First-principles data

DFT-r2SCAN run on ReAlGe (space group I4mm), (001) surface (remark: may be polar) finished: surface formation energy = 2.06 J m⁻²
DFT-r2SCAN run on AuP (space group Imma), (103) surface finished: surface formation energy = 0.73 J m⁻²
DFT-PBEsol run on alpha-domeykite (Cu3As), (211) surface finished: surface formation energy = 1.12 J m⁻²
r²SCAN+rVV10 run on Ba2N (space group R-3m), (01-18) surface (remark: perhaps lowered by a distortion) finished: surface formation energy = 0.46 J m⁻²
DFT-r2SCAN run on Ag2FeSnSe4 (space group I-4), (100) surface finished: surface formation energy = 0.51 J m⁻²
DFT-PBEsol run on ThB2C (space group R-3m), (0001) surface finished: surface formation energy = 2.12 J m⁻²
DFT-r2SCAN run on Mg2RhZn3 (space group R-3m), (11-23) surface finished: surface formation energy = 1.32 J m⁻²
DFT-r2SCAN run on epsilon-FeSi (space group P213), (100) surface, nonmagnetic calculation finished: surface formation energy = 2.71 J m⁻²
DFT-r2SCAN run on HfTi2O (space group Cmmm), (001) surface finished: surface formation energy = 2.53 J m⁻²
DFT-r2SCAN run on Zr2SeS2 (space group C2/m), (10-1) surface finished: surface formation energy = 0.51 J m⁻²
DFT-r2SCAN run on Mn3Co2RhAs3 (space group Amm2), (120) surface finished: surface formation energy = 1.18 J m⁻²
DFT-r2SCAN run on Ti8CN2 (space group C2/m), (100) surface finished: surface formation energy = 2.05 J m⁻²
DFT-r2SCAN run on AcIr3Ga2 (space group P6/mmm), (30-31) surface finished: surface formation energy = 1.68 J m⁻²
DFT-r2SCAN run on Na8Tl7Ni8SbF48 (space group P3), (0001) surface finished: surface formation energy = 0.27 J m⁻²
r²SCAN+rVV10 run on B6As (space group R-3m), (02-21) surface (remark: may be polar) finished: surface formation energy = 2.96 J m⁻²
DFT-r2SCAN run on V4O7 (space group P-1), (120) surface finished: surface formation energy = 1.03 J m⁻²